Q: What does r²SCAN on PBEsol geometries give for non-crystalline W5Si3 (melt-quench model) (remark: a learned potential made the glass)?
A: The electronic density of states at the Fermi energy is 0.51 states/(eV atom) and the energy above the I4/mcm crystal is 0.308 eV/atom.

Q: What does HSE06 ΔSCF give for the mean line of the regular As atoms inside the In0.5Ga0.5As in a stack of Al2O3/cation-terminated In0.5Ga0.5As(001) (remark: one small model of the interface; the alloy is an ordered stand-in)?
A: The EB(As 3d, solid, from In0.5Ga0.5As VBM) − EB(As 3d, AsH3 gas, from E_vac) is -8.45 eV.

Task: estimate the r²SCAN on HSE06 geometries result for a nearest-neighbor V_In–Sn_In pair in InGaZnO4 (IGZO) (P2/m) (Ga and Zn ordered in rows, charge -1, spin 1/2, on the In site with 6 O at a mean 2.19 Å and the In site with 6 O at a mean 2.19 Å, about C1 symmetry, nucleus: In with 6 O at 2.13 to 2.22 Å, 5.06 Å from the atom with the most spin).
Answer: indium-115 quadrupole coupling constant eQV_zz/h 144 MHz and atomic spin population (Voronoi partitioning) 0.000 electrons

Q: What does LAK on r²SCAN geometries give for an O atom (bonded to 2 In and 1 Zn at 1.89 to 2.08 Å) in indium zinc oxide (amorphous, 5 In per 1 Zn) (sample 2, generated by quenching, no defect introduced) (remark: such values missed their lab check; a learned potential made the glass)?
A: The C_Q (e²qQ/h) of ¹⁷O is -4.61 MHz.

Task: estimate the transition-state theory on optB88-vdW//r²SCAN+rVV10 result for tricarbonyl(trimethylenemethane)ruthenium adsorbed on a full inhibitor layer of HCOOH (bound by HCOOH + NH2* → CHO2* + NH3; 4.3 per nm²), less one molecule per cell, on amorphous Si3N4 film surface with NH2 and NH site densities of 4.3 and 4.3 nm⁻², respectively (1.16 nm² slab cell, gas phase at 10 Pa) (remark: not checked against measurements; one patch of a glass that a learned potential made; the slab has a lower form; with estimated vibrations).
Answer: common logarithm of the fraction of sites occupied by the intact molecule at equilibrium at 250 °C, disregarding reactions -6.9

Task: estimate the r²SCAN on r²SCAN+rVV10 geometries result for a free-standing (100) film of 6 cation layers cut from polar orthorhombic (Pca21) Hf0.5Zr0.5O2 (polar axis c, Hf and Zr in alternate planes, at +3% biaxial strain, bare) (remark: not checked against measurements; it may have no barrier to the lower form; only metastable).
Answer: surface energy σ (mean of both faces, relative to the equally strained crystal) 1.81 J m⁻², energy above the unstrained bulk P21/c phase 634.9 meV per cation and ΔE_vac (P+ surface minus P− surface) 0.48 eV

Task: estimate the ωB97M-V/SMD//B3LYP-D4 result for the third intermediate in the aqueous cleavage of the Ge-O bond of GeCl2(OH)-OGeH3 (a cluster model of GeO2) by OH⁻ (3 further explicit waters, etchant at 1 mol/L, associative path; at this point: adduct).
Answer: Ge–O(leaving group) Wiberg bond index 0.36, IAO net charge q(Ge) of the central atom 1.45 e and leaving O atom charge (IAO) -0.78 e

Task: estimate the DLPNO-CCSD(T)/CBS//B3LYP-D4 plus ωB97M-V/SMD solvation result for the aqueous cleavage of the Si-H bond of Si(SiH3)(NH2)(OH)-H (a cluster model of silicon with nitrogen) by HF (plus 3 explicit H2O, etchant conc. 1 M, proceeding associatively) (remark: this method missed its lab check).
Answer: reactant-complex free energy at 25 °C, referenced to the free reactants 13.5 kJ mol⁻¹, Gibbs energy of the first transition state relative to the separated reactants (Si-F forms and Si-O forms, 25 °C) 55.4 kJ/mol, ΔG of the adduct intermediate with respect to the separate reactants at 25 °C 11.8 kJ mol⁻¹, TS2 free energy referenced to the infinitely separated reactants (Si–H bond rupture and 3-fold H transfer, 25 °C) 70.5 kJ mol⁻¹ and relative Gibbs energy of the post-reaction complex (25 °C, separated reactants as zero) -124.9 kJ mol⁻¹

Task: estimate the ωB97M(2)//PBE0-D3(BJ) result for the gas-phase reaction [Ag(NEtMe)]2 → 2 Ag(NEtMe) (remark: not checked against measurements).
Answer: heat of dissociation at 298 K 215.3 kJ mol⁻¹

Task: estimate the HSE06 ΔSCF on r²SCAN geometries result for a nearest-neighbor H_i–Si_Ga pair in GaAs (gallium(III) arsenide) (charge 0, atom: Si with 1 H at 1.53 Å and 4 As at 2.39 to 2.80 Å, part of the defect) (remark: such values missed their lab check; one k-point can split like atoms by about 0.3 eV; the frozen core may make Si's shifts 10 to 20% too large).
Answer: ΔEB(Si 2p) relative to Si_Ga (q = +1) -0.74 eV

Q: What does DFT-r2SCAN give for a nearest-neighbor P_Si–Ga_Si pair in low quartz (silicon dioxide) (charge 0, atom: P with 4 O at 1.49 to 1.55 Å, part of the defect)?
A: The net Bader charge on P in the ground state is 3.84 e.

Task: estimate the CCSD(T)//ωB97X-D3(BJ) result for the gas-phase bond fission of CoOBr2 yielding CoOBr + Br (remark: not checked against measurements; some of this molecule's thresholds have a large triples correction).
Answer: BDE(0 K) 1.37 eV